DFT results

## H/Si0.5Ge0.5(100)-(2×1) (one H per dimer atom) + 1.6 O(ads) per nm², reaction H2O(g) → O(surface) + H2(g), simulation cell with a 1.23 nm² cross-section parallel to the surface
r2SCAN+rVV10 results
remark: this method missed its lab check on metals; a rebuilt layer, which a real surface needn't reach; one random arrangement of the alloy
mean reaction energy (from zero up to this coverage): -1.20 eV

## gas-phase reaction Ga(OtBu)3 → Ga(OH)(OtBu)2 + Me2C=CH2
PBE0-D3(BJ) results
remark: not checked against measurements
activation enthalpy at 298 K (one step): 235.8 kJ/mol
activation entropy at 298 K and 1 bar (one step): 26 J/(mol K)

## rutile GeO2, vacancy on the O sublattice (V(O)), charge +1, spin 1/2, about C2v symmetry, nucleus: O with 3 Ge at 1.88 to 1.90 Å, 1.9 Å from the atom with the most spin, mean of 4 alike
HSE06 results
remark: this charge is never the stable one
net p spin on the atom (in its PAW sphere): 0.023 electrons

## cluster of 6 Ag atoms on Ag(111), most stable flat-lying geometry
r2SCAN+rVV10 results
shortest Ag-Ag distance within the cluster: 2.80 Å
shortest distance to a surface Ag atom: 2.75 Å
net Bader charge on the cluster: 0.00 e
net Hirshfeld spin moment on the cluster: 0.0 μB
adhesion energy against the free cluster frozen in this shape (positive if bound): 7.17 eV

## a-In–Ga–Zn–O with cation ratio In:Ga:Zn = 1:1:4, O atom (bonded to 1 In, 1 Ga and 1 Zn; 3.09 Å from the defect) at an O vacancy (charge 0; the missing O was bonded to 1 Ga and 2 Zn; nearest metals Zn at 1.5 Å, Ga at 1.6 Å, Zn at 1.8 Å, Zn at 3.4 Å and In at 3.6 Å)
HSE06 on r2SCAN geometries results
remark: such values missed their lab check; a learned potential made the glass
quadrupole coupling C_Q of ¹⁷O: -4.27 MHz

## structural model 3 of SiO2 on (001)-oriented Si, Si atom (bonded to 3 O at 1.63 to 1.65 Å and 1 Si at 2.40 Å; 1.5 Å from the defect's centre; 1.3 Å into the amorphous SiO2 from the interface) at an O vacancy (charge 0; 2.7 Å into the amorphous SiO2 from the interface) in a stack
r2SCAN ΔSCF on HSE06 geometries results
remark: atoms' shifts narrowly missed their lab check; one small model of the interface; the frozen core made Si's shifts 12% too large in test molecules
core-level Si 2p binding-energy shift (relative to the same atom without the defect): -0.69 eV

## β-Si3N4(0001) with 6.0 NH2/nm² and 6.0 NH/nm², band of the skeletal bend at N bonded to two C and Si (mixed with the skeletal bend at Si bonded to C and three N; one mode per cell) at the reacting site after the step N-H* + SiMe2(NMe2)2 → N-SiMe(NMe2)2* + CH4, cell covering 1.5 square nanometres
r2SCAN+rVV10 results
remark: the product may have lower forms
share of the named motion in the band: 55 %

## zinc-blende InP, Ge at the P position (Ge(P)), charge state -1, free-carrier scattering neglected
PBEsol (partly with r2SCAN force constants) + T-matrix and Boltzmann transport results
remark: the same calculation in r2SCAN missed its lab check on dopants that give free carriers; the defect's scattering is probably a little low
threshold defect concentration (lowering the lattice thermal conductivity at 300 K by 10%): 7.4e+18 cm⁻³
threshold defect concentration (lowering the lattice thermal conductivity at 300 K by 50%): 1.6e+20 cm⁻³

## bare Ir(111), Cl atom (bonded to Hf) of intact adsorbed HfCl4, coverage 0.98 per nm²
r2SCAN on r2SCAN+rVV10 geometries results
Bader charge of Cl (ground state): -0.61 e

## reaction TaF5* + SiCl3* → TaF4* + SiCl3F* on the Si-terminated TaSi2(10-12) surface
RPBE//rev-vdW-DF2 results
remark: further bonds break past the saddle
activation barrier from the separately adsorbed reactants: 1.20 eV

## gaseous YI2(OH), name: hydroxodiiodoyttrium
B2GP-PLYP-D3(BJ)//ωB97X-D3(BJ) results
remark: not checked against measurements; probably a little low, as the bonds to iodine come out too short
vertical electron affinity: 1.10 eV
anion vertical detachment energy: 1.37 eV

## reaction Ru(acac)2(CO)2(g) + AlCl3(g) + 5/2 H2(g) → RuAl(s) + 2 CH3CCC(CH3)O(g) + 2 CO(g) + 3 HCl(g) + 2 H2O(g), acac: acetylacetonate
optB88-vdW//rev-vdW-DF2 results
remark: this method missed its lab check, putting depositions too far uphill
electronic reaction energy: 8.14 eV
reaction free energy with each gas at 1 bar (200 °C): 4.10 eV
reaction free energy with each gas at 1 bar (300 °C): 3.29 eV
reaction free energy with each gas at 1 bar (400 °C): 2.49 eV

## polar orthorhombic (Pca21) HfO2 with Ca on 3.12% of the cation sites and compensating vacancies on 1.56% of the O sites, clamped to the polar phase's (111) plane at +1% biaxial strain, in its own lowest orientation, one quasi-random Hf31CaO63 cell
HSE06 on r2SCAN+rVV10 geometries results
remark: not checked against measurements
highest filled level relative to the polar Pca21 film's (aligned at the anions): 0.00 eV
lowest empty level relative to the polar Pca21 film's (aligned at the anions): 0.00 eV

## gas-phase oxidative addition Ir(EtCp) + HCl → IrH(EtCp)Cl
PBE0-D3(BJ)//ωB97X-D3(BJ) results
remark: the same calculation in ωB97M-V missed its lab check on transition metals' reaction enthalpies; strong spin-orbit coupling is left out
reaction enthalpy at 298 K: -349.4 kJ/mol

## Pca2₁ Hf0.5Zr0.5O2 with 6.25% Sc on cation sites, compensated by vacancies on 1.56% of O sites, (001) layer strained biaxially by -2%, random alloy modelled by a single Hf15Zr15Sc2O63 SQS, no domain walls, long axis as 1 and polarization direction as 3, fluorite taken as the nonpolar reference
PBEsol results
remark: not checked against measurements; functionals disagree widely
piezoelectric constant d33,f of a clamped film (along its normal): -1.58 pm/V

## MnH(CO)4⁺ → MnH(CO)3⁺ + CO (gas phase)
ωB97M-V//ωB97X-D3(BJ) results
remark: not checked against measurements; far from the other functionals; a ground state's spin is unsure
dissociation energy at 0 K: 0.39 eV

## the gas-phase protolysis WOF4 + HI → WOF3I + HF
PW6B95-D3(BJ)//ωB97X-D3(BJ) results
remark: the same calculation in ωB97M-V missed its lab check on activation energies
activation enthalpy at 298 K (from separated reactants, singlet path): 57.6 kJ/mol

## vertical stack of monolayer BN (top) and polar monolayer CuInP2Se6 (bottom), √7×√7 on 1×1 cells, rotated by 19°, the polar layer strained to fit, as the polar layer's dipole switches from away from BN to toward it
HSE06-D3(BJ) on r2SCAN+rVV10 geometries results
remark: not checked against measurements; probably too large, from the D3 term
change in energy: -2.02 meV/Å²

## reaction NH3* + F* → NH2* + HF* on the Ni/Si-terminated NiSi(111) surface
harmonic transition-state theory on r2SCAN+rVV10//rev-vdW-DF2 results
remark: the same calculation in rev-vdW-DF2 missed its lab check on barriers
log10 of the forward rate constant in s⁻¹ (200 °C, per site at unit coverages): -5.0
log10 of the forward rate constant in s⁻¹ (300 °C, per site at unit coverages): -2.0
log10 of the forward rate constant in s⁻¹ (400 °C, per site at unit coverages): 0.1

## the Σ35 (513)[11-2] symmetric tilt grain boundary in CsCl-type IrAl
r2SCAN results
remark: not checked against measurements
grain boundary energy: 1.61 J/m²
excess volume per area: 0.54 Å

## the gas-phase dissociation TaCl4(OSiMe3)⁺ (in loosely held pieces) → TaCl3(OSiMe3)⁺ + Cl
ωB97M-V//ωB97X-D3(BJ) results
remark: not checked against measurements
dissociation energy at 0 K: 0.83 eV

## α-Al2O3(0001) (hydroxylated, bridging OH: 15.3 nm⁻²), band of the rock of SiH3 bonded to O (mixed with the bend of OH bonded to two Al; the higher in wavenumber of 2 such; one mode per cell) at the reacting site after the step O-H* + SiH3(NSi2H6) → O-SiH3* + disilazane, cell covering 1.4 square nanometres
PBEsol results
remark: not checked against measurements; the product may have lower forms
infrared intensity (per cell, field normal to the surface): 0.2 km/mol

## gas-phase dissociation BH2(OEt) → BH(OEt) + H
PBE0-D3(BJ)//ωB97X-D3(BJ) results
remark: not checked against measurements
bond dissociation energy at 0 K: 4.25 eV

## CF⁺ + N + 2e⁻ channel in electron ionization of gaseous FCN, parent molecule: cyanogen fluoride
CCSD(T)//ωB97X-D3(BJ) results
thermochemical threshold energy at 0 K: 16.20 eV

## the reaction SiHN(C(CH3)(NCH3))(CH3)* → Me-amd* + SiH* on Si-terminated CoSi2(111), Me-amd: N,N'-dimethylacetamidinate
optB88-vdW//rev-vdW-DF2 results
remark: the same calculation in rev-vdW-DF2 missed its lab check
activation barrier from the adsorbed reactant: 1.14 eV

## Rh(111) with 6.0 Cl per nm² on its terrace, etch step *RhCl + *Cl → RhCl2(g) (the Rh is an adatom, and takes Cl from the terrace), 0.99 nm² cell
r2SCAN+rVV10 results
remark: not checked against measurements; another form of the site takes a further ligand with no barrier; other bonds change too; r2SCAN+rVV10's magnetism here may be an artefact
activation barrier (from the start of the path): 0.86 eV

## gas-phase dissociative electron attachment e⁻ + W(tBu)F5 → WF5 + tBu⁻
B2GP-PLYP-D3(BJ)//ωB97X-D3(BJ) results
remark: not checked against measurements
thermochemical threshold energy at 0 K: 2.02 eV

## CH3CH(CH3)O* → CH3C(CH3)O* + H* on Mo(110)
RPBE//rev-vdW-DF2 results
activation barrier from the adsorbed reactant: 0.97 eV

## Ta [Im-3m], Sn on Ta's site
RPBE + defect scattering theory results
residual resistivity in the dilute limit: 6.72 μΩ cm per at.%

## Mo3Si [Pm-3n, #223], Si excess of 0.2 at.%
RPBE + transition-state theory with r2SCAN vibrations results
remark: the same calculation in r2SCAN missed its lab check on diffusion in compounds; a lower path may exist
Arrhenius activation energy at 300 °C of the net-transport (not tracer) diffusivity of Si: 2.74 eV
log10 of the net-transport (not tracer) diffusivity of Si in cm²/s at 100 °C: -42.0
log10 of the net-transport (not tracer) diffusivity of Si in cm²/s at 300 °C: -29.0
log10 of the net-transport (not tracer) diffusivity of Si in cm²/s at 400 °C: -25.5

## 4H-CSi, complex formed by B at the Si position and a vacancy on the C sublattice (B(Si)–V(C)), 4H polytype, charge 0, spin 1/2, on the hexagonal site of C and the quasi-cubic site of Si, about Cs symmetry, nucleus: C with 4 Si at 1.87 to 1.88 Å, 1.88 Å from the atom with the most spin
r2SCAN on HSE06 geometries results
net spin on the atom (in its Voronoi cell): 0.037 electrons

## amorphous Ga2O3, O atom (bonded to 3 Ga at 1.78 to 1.93 Å), defect-free, quenched sample 2
r2SCAN with semicore states results
remark: such values missed their lab check; a learned potential made the glass
quadrupole coupling C_Q of ¹⁷O: 5.29 MHz